When hawleyite (cadmium sulfide) (-1.5% strain applied along the [001] axis) is calculated with r2SCAN, the energy relative to the unstrained structure is 0.504 meV per atom and the uniaxial stress (tension positive) is -0.370 GPa. When wurtzite SiGe (#186) (biaxially strained by -2.4% in the (0001) plane) is calculated with PET-OMat-S (machine-learned potential), the energy relative to the unstrained structure is 15.01 meV per atom and the average in-plane normal stress (+ tensile, − compressive) is -4.762 GPa. When Ga3AlP3As (#8) (biaxially strained by +1.5% in the (001) plane) is calculated with GFN1-xTB (tight binding), the energy relative to the unstrained structure is 3.571 meV per atom and the average in-plane normal stress (+ tensile, − compressive) is 1.685 GPa. We ran bond-order (force field) on Cd3Se2Te (P3m1) (+1.2% shear strain between [1-100] and [11-20]) and found that its energy relative to the unstrained structure is 0.247 meV per atom and its shear stress is 0.217 GPa. We ran PET-OMAD-S (machine-learned potential) on Li4SrSe2I2 (#123) (+2% strain along [110], no Poisson relaxation) and found that its energy relative to the unstrained structure is 1.557 meV per atom and its uniaxial stress (tension positive) is 0.926 GPa. We ran MACE-MPA-0 (machine-learned potential) on bütschliite K2CaC2O6 (biaxially strained by -3% in the (10-10) plane) and found that its energy relative to the unstrained structure is 7.283 meV per atom and its average in-plane normal stress (+ tensile, − compressive) is -2.803 GPa. When Pt4Co2Ge3 (Amm2) (-0.5% biaxial strain in the (001) plane) is calculated with MACE-MPA-0 (machine-learned potential), the energy relative to the unstrained structure is 0.433 meV per atom and the average in-plane normal stress (+ tensile, − compressive) is -0.979 GPa. When willemite-II silicon nitride (biaxially strained by +1.2% in the (111) plane) is calculated with PET-OMAD-S (machine-learned potential), the energy relative to the unstrained structure is 4.844 meV per atom and the average in-plane normal stress (+ tensile, − compressive) is 6.723 GPa. When AlB7N8 (#8) (+3% equibiaxial strain in (001), other strain components zero) is calculated with PBE, the energy relative to the unstrained structure is 29.37 meV per atom and the average in-plane normal stress (+ tensile, − compressive) is 23.03 GPa. We ran MACE-MPA-0+D3(BJ) (machine-learned potential) on K4PtNiH4 (P4/mmm) (-1% uniaxial strain along [110]) and found that its energy relative to the unstrained structure is 0.214 meV per atom and its uniaxial stress (tension positive) is -0.351 GPa. We ran PBEsol on Mg2Ti3O8 (P63mc) (-0.75% uniaxial strain along [0001]) and found that its energy relative to the unstrained structure is 0.308 meV per atom and its uniaxial stress (tension positive) is -1.108 GPa. When TiNiAl2 (#139) (+4.5% strain along [001], no Poisson relaxation) is calculated with r2SCAN (remark: doubtful), the energy relative to the unstrained structure is 9.102 meV per atom and the uniaxial stress (tension positive) is 4.692 GPa.